With r2SCAN+rVV10, we obtain for O-deficient, Al-doped monoclinic ZrO2 (P21/c), 12.5% of cation sites holding Al and 3.12% of O sites empty for charge neutrality (clamped to the polar phase's (001) plane at +2% biaxial strain, in its own lowest orientation, one quasi-random Zr28Al4O62 cell) an average Bader charge per Al atom of 2.59 e, an average Bader charge per Zr atom of 2.67 e and an average Bader charge per O atom of -1.37 e.
Calculations on (Ga, Gd)-codoped w-AlN with Ga on 8.33% and Gd on 8.33% of cation sites (stress-free, one quasi-random Al40Ga4Gd4N48 cell) with r2SCAN+rVV10 yield an average Bader charge per Al atom of 2.50 e.
With r2SCAN+rVV10, we obtain for (In, La)-codoped AlN in the rocksalt structure (4.17% and 4.17% of cation sites, respectively) (stress-free, one quasi-random Al44In2La2N48 cell) an average Bader charge per Al atom of 2.53 e, an average Bader charge per La atom of 1.77 e, an average Bader charge per In atom of 1.72 e and an average Bader charge per N atom of -2.46 e.
With r2SCAN+rVV10, we obtain for (Ca, O)-codoped rock-salt Al0.75Sc0.25N with 4.17% of the cations replaced by Ca and 4.17% of the anions by O (stress-free, one quasi-random Al34Sc12Ca2N46O2 cell) an average Bader charge per Al atom of 2.52 e, an average Bader charge per Sc atom of 1.90 e, an average Bader charge per Ca atom of 1.39 e, an average Bader charge per O atom of -1.59 e and an average Bader charge per N atom of -2.35 e.
With r2SCAN+rVV10, we obtain for cubic zinc-blende Al0.75Sc0.25N with 4.17% of the cations substituted by Ca and 4.17% by Hf (stress-free, one quasi-random Al32Sc12Hf2Ca2N48 cell) an average Bader charge per Al atom of 2.48 e, an average Bader charge per Sc atom of 1.86 e, an average Bader charge per Ca atom of 1.41 e, an average Bader charge per Hf atom of 2.31 e and an average Bader charge per N atom of -2.27 e.
Calculations on (Al,Mo)-codoped HfO2 in the non-polar Pbcn phase, with Al on 6.25% and Mo on 3.12% of cation sites (stress-free, one quasi-random Hf29Al2MoO64 cell) with r2SCAN+rVV10 yield an average Bader charge per Al atom of 2.60 e, an average Bader charge per Hf atom of 2.73 e, an average Bader charge per Mo atom of 2.91 e and an average Bader charge per O atom of -1.37 e.
With r2SCAN+rVV10, we obtain for layered hexagonal (held flat) AlN with C on 4.17% of the anion sites and O on 4.17% of the anion sites (stress-free, Al48C2N44O2 cell) an average Bader charge per Al atom of 2.53 e, an average Bader charge per N atom of -2.53 e, an average Bader charge per O atom of -1.81 e and an average Bader charge per C atom of -3.17 e.
With r2SCAN+rVV10, we obtain for zinc blende Al0.67Sc0.33N with Zn on 2.08% of the cation sites and O on 2.08% of the anion sites (stress-free, one quasi-random Al31Sc16ZnN47O cell) an average Bader charge per Al atom of 2.48 e, an average Bader charge per Sc atom of 1.87 e, an average Bader charge per Zn atom of 1.05 e, an average Bader charge per N atom of -2.26 e and an average Bader charge per O atom of -1.51 e.
With r2SCAN+rVV10, we obtain for rock salt Al0.67Sc0.33N with As on 2.08% of the anion sites (stress-free, one quasi-random Al32Sc16N47As cell) an average Bader charge per Al atom of 2.52 e, an average Bader charge per Sc atom of 1.89 e, an average Bader charge per N atom of -2.31 e and an average Bader charge per As atom of -2.16 e.
Calculations on cubic zinc-blende AlN with 2.08% of the cations substituted by Li and 4.17% by Ti (stress-free, one quasi-random Al45Ti2LiN48 cell) with r2SCAN+rVV10 yield an average Bader charge per Al atom of 2.49 e, an average Bader charge per Li atom of 0.87 e, an average Bader charge per Ti atom of 2.03 e and an average Bader charge per N atom of -2.44 e.
With r2SCAN+rVV10, we obtain for cubic zinc-blende Al0.67Sc0.33N with 8.33% of the cations substituted by Zn and 8.33% by Si (stress-free, one quasi-random Al24Sc16Si4Zn4N48 cell) an average Bader charge per Al atom of 2.48 e, an average Bader charge per Sc atom of 1.86 e, an average Bader charge per Zn atom of 1.05 e, an average Bader charge per Si atom of 3.12 e and an average Bader charge per N atom of -2.21 e.
Calculations on layered hexagonal (held flat) AlN with Ca on 8.33% of the cation sites and Ti on 8.33% of the cation sites (clamped to the wurtzite phase's (0001) plane at -1% biaxial strain, one quasi-random Al40Ca4Ti4N48 cell) with r2SCAN+rVV10 yield an average Bader charge per Al atom of 2.52 e, an average Bader charge per Ca atom of 1.34 e, an average Bader charge per Ti atom of 2.05 e and an average Bader charge per N atom of -2.38 e.
Calculations on polar orthorhombic (Pca21) Hf0.5Zr0.5O2 with Al on 6.25% of the cation sites, Ti on 3.12% of the cation sites and compensating vacancies on 1.56% of the O sites (stress-free, one quasi-random Zr15Hf14Al2TiO63 cell) with r2SCAN+rVV10 yield an average Bader charge per Al atom of 2.59 e, an average Bader charge per Hf atom of 2.73 e, an average Bader charge per Zr atom of 2.69 e, an average Bader charge per Ti atom of 2.35 e and an average Bader charge per O atom of -1.36 e.